Relaxed structures from a DFT study of PH3 adsorbed on bare InAs(110)

They can include metastable forms and reference structures, such as a clean host or a free molecule. Learned potentials proposed many of the starting structures, and made any amorphous part.

A slab (As30H3In30P), relaxed in r2SCAN+rVV10 with the first 24 atoms held:
64
Lattice="12.9027 0 0 0 12.1648 0 0 0 26" pbc="T T F"
As 2.15 1.718 5.001
As 6.451 1.719 5
As 10.752 1.718 5.001
As 2.151 7.801 5
As 6.451 7.801 5
As 10.752 7.801 5
In 0 0.429 5.724
In 4.301 0.43 5.723
In 8.601 0.43 5.723
In 0 6.512 5.723
In 4.301 6.512 5.723
In 8.602 6.512 5.723
In 2.15 3.001 7.326
In 6.451 3 7.326
In 10.753 3.001 7.326
In 2.151 9.083 7.326
In 6.451 9.083 7.326
In 10.752 9.083 7.326
As 0 4.536 7.421
As 4.301 4.535 7.42
As 8.602 4.535 7.42
As 0 10.617 7.421
As 4.301 10.618 7.421
As 8.602 10.618 7.421
In 0.002 0.004 9.561
As 2.154 1.549 9.564
As 6.453 1.547 9.564
As 10.751 1.549 9.562
In 0.001 6.075 9.565
In 4.3 6.078 9.563
In 8.597 6.08 9.561
As 2.15 7.629 9.563
As 6.448 7.632 9.563
As 10.751 7.624 9.559
In 4.301 12.161 9.566
In 8.604 12.16 9.566
As 0.001 4.519 11.702
As 4.29 4.524 11.699
As 8.609 4.537 11.702
As 0 10.636 11.692
As 4.298 10.62 11.715
As 8.607 10.62 11.715
In 2.143 2.973 11.818
In 6.452 3.01 11.793
In 10.753 2.986 11.806
In 2.138 9.095 11.788
In 6.453 9.094 11.792
In 10.768 9.094 11.778
In 4.292 0.438 13.409
In 8.599 0.444 13.404
In 0.01 6.497 13.386
In 4.324 6.5 13.385
In 8.602 6.516 13.39
In 12.884 0.301 13.567
As 2.138 1.704 14.136
As 6.446 1.726 14.119
As 10.743 1.729 14.124
As 2.165 7.78 14.104
As 6.457 7.807 14.122
As 10.766 7.796 14.104
P 12.765 10.825 15.788
H 0.607 9.627 15.853
H 11.514 10.348 16.226
H 0.301 11.433 16.983

A slab (As30H3In30P), relaxed in r2SCAN+rVV10 with the first 24 atoms held:
64
Lattice="12.9027 0 0 0 12.1648 0 0 0 26" pbc="T T F"
As 2.15 1.718 5.001
As 6.451 1.719 5
As 10.752 1.718 5.001
As 2.151 7.801 5
As 6.451 7.801 5
As 10.752 7.801 5
In 0 0.429 5.724
In 4.301 0.43 5.723
In 8.601 0.43 5.723
In 0 6.512 5.723
In 4.301 6.512 5.723
In 8.602 6.512 5.723
In 2.15 3.001 7.326
In 6.451 3 7.326
In 10.753 3.001 7.326
In 2.151 9.083 7.326
In 6.451 9.083 7.326
In 10.752 9.083 7.326
As 0 4.536 7.421
As 4.301 4.535 7.42
As 8.602 4.535 7.42
As 0 10.617 7.421
As 4.301 10.618 7.421
As 8.602 10.618 7.421
In 4.304 0.003 9.563
As 2.151 1.548 9.562
As 6.457 1.548 9.563
As 10.756 1.546 9.563
In 4.303 6.075 9.564
In 8.603 6.079 9.562
In 12.9 6.082 9.562
As 2.152 7.626 9.56
As 6.452 7.628 9.562
As 10.751 7.634 9.564
In 0.004 12.16 9.566
In 8.605 12.16 9.567
As 0.011 4.537 11.701
As 4.305 4.517 11.7
As 8.598 4.524 11.696
As 0.01 10.619 11.715
As 4.306 10.637 11.695
As 8.602 10.619 11.716
In 2.154 2.986 11.806
In 6.45 2.975 11.814
In 10.758 3.009 11.792
In 2.171 9.094 11.781
In 6.443 9.093 11.789
In 10.757 9.093 11.794
In 0.004 0.442 13.404
In 8.599 0.44 13.408
In 0.005 6.514 13.391
In 4.313 6.494 13.386
In 8.632 6.498 13.385
In 4.292 0.308 13.566
As 2.147 1.728 14.124
As 6.449 1.712 14.133
As 10.753 1.726 14.119
As 2.169 7.795 14.106
As 6.47 7.774 14.102
As 10.764 7.805 14.123
H 5.063 9.691 15.833
P 4.234 10.834 15.783
H 3.02 10.256 16.203
H 4.62 11.455 16.991

A slab (As30H3In30P), relaxed in r2SCAN+rVV10 with the first 24 atoms held:
64
Lattice="12.9027 0 0 0 12.1648 0 0 0 26" pbc="T T F"
As 2.15 1.718 5.001
As 6.451 1.719 5
As 10.752 1.718 5.001
As 2.151 7.801 5
As 6.451 7.801 5
As 10.752 7.801 5
In 0 0.429 5.724
In 4.301 0.43 5.723
In 8.601 0.43 5.723
In 0 6.512 5.723
In 4.301 6.512 5.723
In 8.602 6.512 5.723
In 2.15 3.001 7.326
In 6.451 3 7.326
In 10.753 3.001 7.326
In 2.151 9.083 7.326
In 6.451 9.083 7.326
In 10.752 9.083 7.326
As 0 4.536 7.421
As 4.301 4.535 7.42
As 8.602 4.535 7.42
As 0 10.617 7.421
As 4.301 10.618 7.421
As 8.602 10.618 7.421
In 8.603 0.007 9.559
As 2.15 1.549 9.565
As 6.448 1.549 9.562
As 10.755 1.551 9.565
In 4.293 6.08 9.561
In 8.602 6.075 9.564
In 12.898 6.077 9.566
As 2.145 7.632 9.564
As 6.448 7.623 9.558
As 10.75 7.628 9.561
In -0.001 12.162 9.566
In 4.3 12.161 9.567
As 4.304 4.537 11.703
As 8.603 4.521 11.703
As 12.887 4.529 11.706
As 4.306 10.621 11.716
As 8.601 10.631 11.684
As 12.899 10.62 11.713
In 2.146 3.013 11.796
In 6.45 2.99 11.803
In 10.743 2.972 11.822
In 2.151 9.095 11.792
In 6.465 9.092 11.776
In 10.741 9.094 11.786
In 4.294 0.447 13.403
In 12.89 0.435 13.411
In 0.014 6.51 13.391
In 4.296 6.517 13.391
In 8.611 6.501 13.385
In 8.583 0.296 13.553
As 2.14 1.727 14.12
As 6.443 1.728 14.119
As 10.735 1.699 14.138
As 2.154 7.811 14.123
As 6.462 7.796 14.103
As 10.758 7.794 14.109
P 8.243 10.886 15.81
H 8.882 9.666 16.118
H 6.911 10.521 16.086
H 8.525 11.59 17.001

A slab (As30H3In30P), relaxed in r2SCAN+rVV10 with the first 24 atoms held:
64
Lattice="12.9027 0 0 0 12.1648 0 0 0 26" pbc="T T F"
As 2.15 1.718 5.001
As 6.451 1.719 5
As 10.752 1.718 5.001
As 2.151 7.801 5
As 6.451 7.801 5
As 10.752 7.801 5
In 0 0.429 5.724
In 4.301 0.43 5.723
In 8.601 0.43 5.723
In 0 6.512 5.723
In 4.301 6.512 5.723
In 8.602 6.512 5.723
In 2.15 3.001 7.326
In 6.451 3 7.326
In 10.753 3.001 7.326
In 2.151 9.083 7.326
In 6.451 9.083 7.326
In 10.752 9.083 7.326
As 0 4.536 7.421
As 4.301 4.535 7.42
As 8.602 4.535 7.42
As 0 10.617 7.421
As 4.301 10.618 7.421
As 8.602 10.618 7.421
In 4.299 0 9.563
As 2.149 1.548 9.564
As 6.451 1.548 9.562
As 10.751 1.544 9.561
In 0.002 6.08 9.563
In 4.301 6.078 9.564
In 8.604 6.083 9.56
As 2.152 7.631 9.563
As 6.451 7.63 9.563
As 10.755 7.633 9.563
In 0 12.16 9.565
In 8.599 12.16 9.566
As 0.004 4.526 11.699
As 4.299 4.53 11.705
As 8.603 4.537 11.699
As 0 10.618 11.711
As 4.3 10.625 11.702
As 8.597 10.618 11.714
In 2.155 2.988 11.808
In 6.454 3.003 11.795
In 10.753 3.003 11.791
In 2.154 9.086 11.797
In 6.442 9.086 11.797
In 10.75 9.088 11.797
In 0.004 0.433 13.405
In 8.606 0.442 13.399
In 4.292 6.506 13.4
In 8.603 6.51 13.396
In 12.886 6.503 13.389
In 4.313 0.384 13.472
As 2.155 1.712 14.132
As 6.46 1.734 14.117
As 10.757 1.726 14.12
As 2.134 7.786 14.116
As 6.446 7.79 14.12
As 10.748 7.803 14.123
H 3.969 10.111 14.984
H 5.758 11.01 15.55
P 4.617 10.469 16.198
H 3.959 11.73 16.292
